First-principles data

monoclinic HfO2 (P21/c), substitutional W on the Hf site adjacent to substitutional Ca on the Hf site, charge -1, spin 1/2, about C1 symmetry, nucleus: Hf with 7 O at 2.03 to 2.33 Å, 3.4 Å from the atom with the most spin / DD-PBE0 on HSE06 geometries / Voronoi spin population of the atom 0.008 electrons
rutile TiO2 (P42/mnm), substitutional Os on the Ti site, charge -1, spin 1/2, about C2h symmetry, nucleus: Ti with 6 O at 1.87 to 2.05 Å, 2.84 Å from the atom with the most spin, mean of 2 alike / DD-PBE0 on HSE06 geometries / Voronoi spin population of the atom -0.007 electrons
m-ZrO2, substitutional La on the Zr site adjacent to substitutional F on the O site, charge +1, spin 1/2, on the O site with 3 Zr at a mean 2.09 Å, about C1 symmetry, nucleus: La with 6 O at 2.29 to 2.44 Å and 1 F at 2.32 Å, part of the defect, 2.36 Å from the atom with the most spin / hybrid DFT (HSE06) (remark: a lower, rearranged state exists) / Voronoi spin population of the atom 0.024 electrons / spin-up minus spin-down s occupation in the atom's PAW sphere 0.003 electrons / p contribution to the site's PAW-sphere spin magnetisation 0.015 electrons / d-orbital spin population in the atom's PAW sphere 0.004 electrons / f component of the site's PAW-sphere spin magnetisation 0.003 electrons
α-Al2O3 (R-3c), substitutional Y on the Al site adjacent to substitutional Mg on the Al site, charge +2, spin 3/2, about C1 symmetry, nucleus: Y with 8 O at 2.07 to 3.00 Å, part of the defect, 3.05 Å from the atom with the most spin / hybrid DFT (HSE06) / Voronoi spin population of the atom 0.016 electrons / spin-up minus spin-down s occupation in the atom's PAW sphere 0.003 electrons / p contribution to the site's PAW-sphere spin magnetisation 0.025 electrons / d-orbital spin population in the atom's PAW sphere 0.017 electrons / f component of the site's PAW-sphere spin magnetisation 0.005 electrons
4H-SiC (P63mc), C on Si's site next to Ti on Si's site, 4H polytype, charge -1, spin 1/2, on the quasi-cubic site of Si and the quasi-cubic site of Si, about C1 symmetry, nucleus: Si with 4 C at 1.84 to 1.90 Å, 3.17 Å from the atom with the most spin / hybrid DFT (HSE06) / Voronoi spin population of the atom 0.009 electrons / spin-up minus spin-down s occupation in the atom's PAW sphere 0.003 electrons / p contribution to the site's PAW-sphere spin magnetisation 0.004 electrons
zircon-type HfSiO4, substitutional P on the Si site adjacent to substitutional F on the O site, charge -1, spin 1/2, about C1 symmetry, nucleus: F with 2 Hf at 2.06 to 2.21 Å and 1 O at 2.36 Å, part of the defect, 2.65 Å from the atom with the most spin / PBEsol on HSE06 geometries (remark: this charge is never the stable one) / Voronoi spin population of the atom 0.030 electrons
rutile SnO2, substitutional Ag on the Sn site, charge -1, spin 1, about D2h symmetry, nucleus: Sn with 6 O at 2.06 to 2.07 Å, 5.86 Å from the atom with the most spin, mean of 12 alike / DD-PBE0 on HSE06 geometries / Voronoi spin population of the atom 0.000 electrons
α-Ge, Ge vacancy adjacent to substitutional Sb, at the measured lattice, charge -1, spin 1, about C3v symmetry, nucleus: Ge with 4 Ge at 2.45 to 2.46 Å, 4.24 Å from the atom with the most spin, mean of 3 alike / PBEsol on HSE06 geometries (remark: the ground state is unsure; probably depends on the cell's size) / Voronoi spin population of the atom 0.021 electrons
A-La2O3, substitutional Mn on the La site, charge -1, spin 5/2, about C3v symmetry, nucleus: La with 7 O at 2.37 to 2.82 Å, 3.91 Å from the atom with the most spin, mean of 6 alike / hybrid DFT (HSE06) / Voronoi spin population of the atom 0.004 electrons / d-orbital spin population in the atom's PAW sphere 0.002 electrons / f component of the site's PAW-sphere spin magnetisation 0.001 electrons
C (Fd-3m), substitutional W, charge 0, spin 1, about Td symmetry, nucleus: W with 12 C at 1.86 to 2.59 Å, part of the defect and with the most spin / r²SCAN on HSE06 geometries / Voronoi spin population of the atom 1.309 electrons
HfZrO4 (Pc), substitutional Ti on the Hf site adjacent to substitutional Al on the Zr site, polar orthorhombic phase, Hf and Zr in alternate (001) planes, charge -2, spin 1/2, about C1 symmetry, nucleus: Zr with 7 O at 2.05 to 2.23 Å, 3.4 Å from the atom with the most spin / hybrid DFT (HSE06) / Voronoi spin population of the atom 0.003 electrons / spin-up minus spin-down s occupation in the atom's PAW sphere 0.001 electrons / d-orbital spin population in the atom's PAW sphere 0.002 electrons
C-type Y2O3, substitutional N on the O site adjacent to substitutional F on the O site, charge +1, spin 1/2, about C1 symmetry, nucleus: Y with 5 O at 2.21 to 2.32 Å and 1 N at 2.48 Å, 2.48 Å from the atom with the most spin / r²SCAN on HSE06 geometries / Voronoi spin population of the atom 0.032 electrons
Si-I, interstitial H atom adjacent to substitutional Se, charge 0, spin 1/2, about C3v symmetry, nucleus: Si with 1 H at 1.53 Å and 3 Si at 2.33 Å, 4.59 Å from the atom with the most spin / DD-PBE0 on HSE06 geometries (remark: the cell is far too small for this state) / Voronoi spin population of the atom 0.006 electrons
2H-AlN, substitutional Sc on the Al site adjacent to substitutional Ca on the Al site, charge 0, spin 1/2, about C1 symmetry, nucleus: Sc with 5 N at 2.01 to 2.88 Å, part of the defect, 4.0 Å from the atom with the most spin / hybrid DFT (HSE06) / Voronoi spin population of the atom 0.001 electrons / d-orbital spin population in the atom's PAW sphere 0.001 electrons
alpha-quartz SiO2, vacant O site adjacent to substitutional S on the O site, charge +1, spin 1/2, about C1 symmetry, nucleus: S with 2 Si at 2.10 Å, part of the defect, 2.1 Å from the atom with the most spin / r²SCAN on HSE06 geometries (remark: this charge is never the stable one) / Voronoi spin population of the atom 0.103 electrons
β-Si3N4 (P63/m), substitutional Ti on the Si site adjacent to substitutional C on the Si site, charge -1, spin 1/2, about Cs symmetry, nucleus: Si with 4 N at 1.71 to 1.73 Å, 3.15 Å from the atom with the most spin / PBEsol on HSE06 geometries / Voronoi spin population of the atom 0.013 electrons
ZB InP, vacant P site adjacent to substitutional Sn on the In site, charge +1, spin 1/2, about Cs symmetry, nucleus: P with 3 In at 2.57 Å and 1 Sn at 2.61 Å, 4.83 Å from the atom with the most spin / r²SCAN on HSE06 geometries (remark: this charge is never the stable one) / Voronoi spin population of the atom 0.030 electrons
zincblende GaAs (F-43m), substitutional Si on the As site adjacent to Ga on the As site, charge 0, spin 1/2, about C1 symmetry, nucleus: Ga with 3 As at 2.43 to 2.47 Å and 1 Ga at 2.52 Å, 2.52 Å from the atom with the most spin / r²SCAN on HSE06 geometries (remark: sensitive to the k-mesh) / Voronoi spin population of the atom 0.139 electrons
argutite (GeO2), substitutional W on the Ge site, charge +1, spin 1/2, about D2h symmetry, nucleus: Ge with 6 O at 1.85 to 1.92 Å, 2.95 Å from the atom with the most spin, mean of 2 alike / PBEsol on HSE06 geometries / Voronoi spin population of the atom 0.028 electrons
zincblende GaP, substitutional Te on the P site adjacent to substitutional Si on the Ga site, charge +1, spin 1/2, about C3v symmetry, nucleus: Ga with 4 P at 2.35 to 2.37 Å, 3.35 Å from the atom with the most spin, mean of 3 alike / PBEsol on HSE06 geometries (remark: this charge is never the stable one) / Voronoi spin population of the atom 0.023 electrons
sinoite (Si2N2O), O on the N site adjacent to substitutional F on the O site, charge +1, spin 1/2, about C1 symmetry, nucleus: F with 1 Si at 1.66 Å, part of the defect, 2.15 Å from the atom with the most spin / hybrid DFT (HSE06) (remark: this charge is never the stable one) / Voronoi spin population of the atom 0.122 electrons / spin-up minus spin-down s occupation in the atom's PAW sphere 0.010 electrons / p contribution to the site's PAW-sphere spin magnetisation 0.057 electrons
beta-Ga2O3 (C2/m), substitutional Fe on the Ga site adjacent to substitutional Ca on the Ga site, charge -1, spin 5/2, on the Ga site with 6 O at a mean 2.00 Å and the Ga site with 6 O at a mean 2.00 Å, about C1 symmetry, nucleus: Fe with 6 O at 1.88 to 2.13 Å, part of the defect and with the most spin / hybrid DFT (HSE06) / Voronoi spin population of the atom 4.287 electrons / spin-up minus spin-down s occupation in the atom's PAW sphere 0.012 electrons / p contribution to the site's PAW-sphere spin magnetisation 0.022 electrons / d-orbital spin population in the atom's PAW sphere 4.216 electrons